trigonal GaAlN2 [P3m1], -2.25% uniaxial deformation along [11-20], cell otherwise fixed | GW (G₀W₀@PBE) | calculated band gap: 4.54 eV
hexagonal TiMoN2 [P-6], [1-100] axis strained uniaxially by -1.5% | PET-OMat-S (machine-learned potential) | total energy per atom referenced to zero strain: 2.312 meV atom⁻¹ | uniaxial tensile stress (negative in compression): -4.825 GPa
hexagonal Pt3Cu [P-6m2] | DFT-PBEsol | D(E) averaged from about 0.2 eV below to about 0.2 eV above EF: 1.109 states/eV per atom | average vF: 4.318 10⁵ m/s | direction-averaged ωp: 7.338 eV | intraband plasma frequency ωp (E ∥ ab): 8.103 eV | c-axis unscreened plasma energy: 5.500 eV | directionally averaged resistivity–mean free path product: 5.592 10⁻¹⁶ Ω m²
trigonal GdScO3 [P3m1] | DFT-PBEsol (remark: doubtful) | average electron effective mass: 2.23 m_e
As2OTe2 [P4/nmm] | DFT-PBE (remark: doubtful) | D(E) averaged from about 0.2 eV below to about 0.2 eV above EF: 0.151 states/eV per atom
rhombohedral In4AlP2Sb3 [R3m], (0001) plane strained biaxially by +2.25%, remaining dimensions unchanged | DFT-PBEsol | mean nearest-neighbor separation: 2.678 Å | minimum first-shell distance around In: 2.554 Å | d_max from In to its first coordination shell: 2.829 Å
trigonal Hg2SSe [P3m1], under biaxial strain of -2.4% in the (0001) plane | DFT-PBEsol | a-axis lattice constant: 4.152 Å | unit-cell edge length c: 7.123 Å | calculated density: 7.999 g/cc | mean nearest-neighbor separation: 2.557 Å | minimum first-shell distance around S: 2.523 Å | d_max from S to its first coordination shell: 2.553 Å
rhombohedral Zn2Ni3O5 [R-3m], (11-20)-layered antiferromagnetic order | PBEsol+U | net spin moment: 0.00 μ_B/atom